First-principles data

crystal & symmetry & system & functional & remark & result \\
\hline
one Cu atom on free-standing monolayer graphene with a pore from four removed atoms (one C and its three nearest neighbours) edged by 6 atoms each bearing one H & - & adsorbed state, relaxed & r2SCAN+rVV10 & - & Cu Bader charge 0.50 e; atomic moment of copper by Hirshfeld analysis 0.04 μB; net spin magnetization 1 μB; minimum Cu–C separation 1.98 angstrom \\
polar orthorhombic (Pca21) ZrO2 with Sc on 12.5% of the cation sites and Ta on 12.5% of the cation sites & - & stress-free, one quasi-random Zr24Sc4Ta4O64 cell, uniform polarization reversal with the polar and spacer layers swapping roles & r2SCAN+rVV10 & not checked against measurements; another path to the same state is lower & polarisation switching barrier 79.3 meV per formula unit \\
amorphous SiO2 with 4.1 OH/nm² & - & HfCl4 adsorbed on a full inhibitor layer of pivalic acid (bound by tBuCOOH + OH* → C5H9O2* + H2O; 2.8 per nm²), less one molecule per cell,, A = 1.45 nm² per cell & r2SCAN+rVV10 & not checked against measurements; one patch of a glass that a learned potential made; the slab has a lower form & E_ads of the molecule (negative = bound) -1.19 eV \\
polar orthorhombic ZrO2 (space group 29) with cation-site Al at 6.25% and compensating O vacancies on 1.56% of the O sublattice & - & Zr30Al2O63 SQS supercell, one configuration, matched to the polar phase's (111) plane at -1% biaxial strain, own lowest-energy orientation & DFT (PBEsol) & not checked against measurements; the best-oriented polar phase is strongly distorted & shortest lattice parameter of the pseudocubic cell 5.026 angstrom; length of the middle pseudocubic axis 5.037 angstrom; max(apc, bpc, cpc) 5.226 angstrom \\
CH3NH* on the Si-terminated RhSi(011) surface (MnP structure type, axes b < a < c) & - & - & r2SCAN+rVV10//rev-vdW-DF2 & the same calculation in rev-vdW-DF2 missed its lab check & formation energy taking CH4(g), NH3(g) and H2(g) as reference states -0.01 eV \\
GaN (wurtzite), Be content 16.7% and Ti content 16.7% of cation sites & - & cell and ions relaxed to zero stress, single Ga32Be8Ti8N48 SQS cell & r2SCAN meta-GGA & not checked against measurements & static dielectric constant perpendicular to c at fixed strain 11.59; static dielectric constant along c at fixed strain 13.94 \\
YCu2Si2 & I4/mmm, #139 & - & RPBE & not checked against measurements & electron-phonon coupling parameter 0.223; a-axis transport EPC constant 0.231; transport EPC constant λtr (c axis) 0.228; ω_log 21.2 meV \\
In-Zn-O in the amorphous phase (In:Zn at. ratio 1:3) & - & O atom (bonded to 1 In and 3 Zn at 1.96 to 2.32 Å), non-defective cell, melt-quench realization 3 & r2SCAN meta-GGA & such values missed their lab check; a learned potential made the glass & ¹⁷O QCC (C_Q) -2.51 MHz; ηQ 0.77 \\
amorphous indium gallium zinc oxide with an atomic ratio of In:Ga:Zn = 2:1:2 & - & In atom (bonded to 6 O; 3.09 Å from the defect) at interstitial H (charge -1; as H on metal; nearest metals Zn at 1.7 Å, In at 1.8 Å, In at 2.4 Å, In at 3.1 Å and Zn at 3.6 Å) & r2SCAN meta-GGA & such values missed their lab check, which had only other elements; a learned potential made the glass; usually not the lowest form at this charge; the sign means little, as η is near 1 & indium-115 quadrupolar coupling C_Q 96 MHz; ηQ 0.98 \\
Σ = 3 asymmetrical [1-10] tilt boundary (55-1)/(117) in b.c.c. molybdenum & - & - & RPBE & the same calculation in r2SCAN missed its lab check & grain boundary energy per unit area 1.424 J/m^2 \\
gaseous MgH(NHMe)⁺ & - & doublet, cation of: hydrido(methylamido)magnesium & ωB97X-D3(BJ) & - & stockholder (Hirshfeld) charge on Mg 0.80 e; Hirshfeld charge on the terminal H atom bonded to the central Mg -0.18 e; Hirshfeld charge on the methylamido ligand 0.38 e; Hirshfeld atomic spin population of magnesium 0.04; unpaired spin population on the terminal H of the central Mg from Hirshfeld analysis 0.00; Hirshfeld spin population on the methylamido ligand 0.97 \\
glassy Ga2O3 & - & O atom (of those within 4 Å) whose 1s level changes most at interstitial H (charge -1) & LAK on r2SCAN geometries & such values missed their lab check; a learned potential made the glass; some sites aren't minima in HSE06; some sites include a lasting rearrangement of the glass; most sites probably have a lower form & ¹⁷O C_Q magnitude (mean of 16 sites) 4.23 MHz; smallest magnitude of C_Q = e²qQ/h for ¹⁷O among 16 sites 2.22 MHz; highest absolute value of C_Q(¹⁷O) across 16 sites 5.84 MHz; site-to-site variation in the absolute ¹⁷O quadrupole coupling constant C_Q (1σ, 16 sites) 0.99 MHz \\
silicon & - & F-N pair (F_i–N_Si), charge 0, C1 but nearly Cs symmetry, local vibrational mode: the 3rd highest of 3 & PBEsol at r2SCAN's lattice & - & harmonic mode frequency ω (64-site supercell, Brillouin zone sampled at one point) 662 cm⁻¹ \\
gas-phase ion-pair formation e⁻ + PhOMe → Ph⁻ + OCH3⁺ (rearranged) + e⁻ & - & parent molecule: anisole & ωB97M-V//ωB97X-D3(BJ) & not checked against measurements & thermodynamic threshold energy at 0 K 10.35 eV \\
polar orthorhombic (Pca21) ZrO2 with Sr on 6.25% of the cation sites and compensating vacancies on 3.12% of the O sites & - & (111) film at 0% biaxial strain, one quasi-random Zr30Sr2O62 cell, single domain, axis 1 the long one and 3 along the polarization as counted from fluorite & DFT (PBEsol) & not checked against measurements & second-order elastic constant C44 76 GPa; second-order elastic constant C55 68 GPa; second-order elastic constant C66 94 GPa \\
clean (0001) surface of ruthenium & - & reaction HfCl4 → HfCl3* + Cl* at a full inhibitor layer of iodoethane (bound by EtI → C2H4* + I* + ½ H2; 2.5 per nm²), A = 1.57 nm² per cell & rev-vdW-DF2//r2SCAN+rVV10 & not checked against measurements; the inhibitors move aside, over an unknown barrier & energy change of reaction from isolated reactants to adsorbed products -0.42 eV \\